Calculated properties

FeCoPtNi (space group Pmmm) by r2SCAN meta-GGA -> DOS within ~0.2 eV of E_F 0.477 states/eV per atom, average Fermi velocity 4.853 10⁵ m/s, spin polarization near the Fermi level -40.84 %, highest spin moment of any atom 3.165 Bohr magnetons
MoTaS4, sheet by r2SCAN meta-GGA -> DOS within ~0.2 eV of E_F 0.402 states/eV per atom
SnSi5C2 (space group #8), biaxially strained by -1.5% in the (001) plane by DFT (PBE) -> DOS within ~0.2 eV of E_F 0.096 states/eV per atom, total energy per atom referenced to zero strain 5.332 meV/atom, direction-averaged in-plane stress σ_ip (positive for tension) -3.341 GPa
cubic perovskite SrNbO3 (space group #221) by SCAN (remark: doubtful) -> DOS within ~0.2 eV of E_F 0.239 states/eV per atom
Ta3V3N4 (space group #99) by vdW-DF -> DOS within ~0.2 eV of E_F 0.455 states/eV per atom
HfNi2Si2 (space group #139), biaxially strained by +0.8% in the (001) plane by DFT (PBE) -> DOS within ~0.2 eV of E_F 0.508 states/eV per atom, total energy per atom referenced to zero strain 1.015 meV/atom, direction-averaged in-plane stress σ_ip (positive for tension) 1.678 GPa
Sr2TiNbSe6 (space group #123) by DFT (PBE) (remark: doubtful) -> DOS within ~0.2 eV of E_F 0.345 states/eV per atom
InGaNAs (space group #156), +2.4% axial strain along [11-20] at fixed cross-section by DFT (PBEsol) -> DOS within ~0.2 eV of E_F 0.123 states/eV per atom, total energy per atom referenced to zero strain 3.735 meV/atom, uniaxial tensile stress (negative in compression) 2.730 GPa
TaNbP2 (space group #156) by LDA (VWN) (remark: doubtful) -> DOS within ~0.2 eV of E_F 0.408 states/eV per atom
Sr2NbWO6 (space group #83), pressurized to 8 GPa by SCAN -> DOS within ~0.2 eV of E_F 0.233 states/eV per atom
W3Mo2 (space group #12), biaxially strained by -0.8% in the (001) plane by LAK -> DOS within ~0.2 eV of E_F 0.430 states/eV per atom
Pt3Zn3Ge2 (space group #6), biaxially strained by -0.8% in the (001) plane by DFT (PBEsol) -> DOS within ~0.2 eV of E_F 0.317 states/eV per atom, total energy per atom referenced to zero strain 0.592 meV/atom, direction-averaged in-plane stress σ_ip (positive for tension) -0.778 GPa
NbWS3Te (space group P3m1), +3% biaxial strain in the (0001) plane, other dimensions held by PBE+D3(BJ) -> DOS within ~0.2 eV of E_F 0.763 states/eV per atom, total energy per atom referenced to zero strain 7.116 meV/atom, direction-averaged in-plane stress σ_ip (positive for tension) 2.559 GPa
TaAl2 (space group #225) by PW91 -> DOS within ~0.2 eV of E_F 1.071 states/eV per atom, average Fermi velocity 3.566 10⁵ m/s
NbNiAl2 (space group #119), +2% axial strain along [100] at fixed cross-section by WC -> DOS within ~0.2 eV of E_F 0.877 states/eV per atom, average Fermi velocity 2.848 10⁵ m/s
AgAuPdSn (space group Pm), on the lattice of AgCuPdSn by DFT (PBEsol) -> DOS within ~0.2 eV of E_F 0.352 states/eV per atom
Ta3Mo (space group #123), biaxially strained by -2.25% in the (001) plane by r2SCAN meta-GGA -> DOS within ~0.2 eV of E_F 1.012 states/eV per atom
Ta7Nb (space group #229) by r2SCAN meta-GGA -> DOS within ~0.2 eV of E_F 1.320 states/eV per atom
Pt6GeSi2 (space group P31m), at 6 GPa by DFT (PBEsol) -> DOS within ~0.2 eV of E_F 0.178 states/eV per atom
CdHg2 (space group #191) by DFT-LDA (remark: doubtful) -> DOS within ~0.2 eV of E_F 0.276 states/eV per atom, average Fermi velocity 9.550 10⁵ m/s
Pb2CGe (space group #156) by DFT (PBE) -> DOS within ~0.2 eV of E_F 0.439 states/eV per atom
Mo3CrN4 (space group #10) by DFT (PBEsol) (remark: doubtful) -> DOS within ~0.2 eV of E_F 0.525 states/eV per atom
CoAg3 (space group P-6m2) by DFT (PBE) -> DOS within ~0.2 eV of E_F 0.711 states/eV per atom, average Fermi velocity 4.563 10⁵ m/s, spin polarization near the Fermi level -57.68 %, highest spin moment of any atom 1.851 Bohr magnetons
HfTiGe2 (space group #51), -3.6% axial strain along [001] at fixed cross-section by DFT (PBE) -> DOS within ~0.2 eV of E_F 0.477 states/eV per atom
TaRuIrCo (space group Pmmm) by DFT (PBEsol) -> DOS within ~0.2 eV of E_F 0.858 states/eV per atom, average Fermi velocity 3.841 10⁵ m/s
RuCoNiSi6 (space group P3m1), +3% biaxial strain in the (0001) plane by revTPSS -> DOS within ~0.2 eV of E_F 0.369 states/eV per atom
B2 cobalt aluminide by DFT (PBE) -> DOS within ~0.2 eV of E_F 0.440 states/eV per atom, average Fermi velocity 3.130 10⁵ m/s
Cd3B2Sn3C2 (space group P-6m2), -0.8% biaxial strain in the (0001) plane by DFT (PBE) (remark: doubtful) -> DOS within ~0.2 eV of E_F 0.274 states/eV per atom
alpha-titanium(III) oxide, ε_biax = +1% in the (10-10) plane, all other strains zero by r2SCAN meta-GGA (remark: doubtful) -> DOS within ~0.2 eV of E_F 0.373 states/eV per atom
IrAl2 (space group #123) by DFT (PBEsol) -> DOS within ~0.2 eV of E_F 0.318 states/eV per atom, average Fermi velocity 8.544 10⁵ m/s, G_H 75.90 GPa, Hill Young's modulus E_H 195.8 GPa, single-crystal elastic constant C11 299.3 GPa, single-crystal elastic constant C12 42.00 GPa
Cu2NF (space group #115), pressurized to 10 GPa by PBE+D3(BJ) -> DOS within ~0.2 eV of E_F 0.298 states/eV per atom, average Fermi velocity 3.717 10⁵ m/s
VSnS3Se (space group #156), strained +2.4% in shear between [11-20] and [1-100] by r2SCAN meta-GGA -> DOS within ~0.2 eV of E_F 0.219 states/eV per atom, spin polarization near the Fermi level 83.92 %, highest spin moment of any atom 1.350 Bohr magnetons